First-principles data

According to HSE06@PBE, α-cesium hydrogen fluoride has a computed E_g of 8.7 eV.

According to DFT-PBE, neutral V_Cd (next to 3 Se and 1 Te) in Cd3SeTe2 (space group P3m1, No. 156) (24-atom supercell, elemental reference states) has a formation energy of 2.8 eV.

At the DFT-PBEsol level, the (100) surface of MnGaGe (space group P4/nmm) (3.9 Å film) (remark: doubtful: it includes the strain energy of another functional's geometry) shows a surface formation energy of 1.4 J m-2.

At the DFT-PBEsol level, the (100) surface of RuNiSi4 (space group C2/m) (18.6 Å film) shows a surface formation energy of 1.4 J m-2.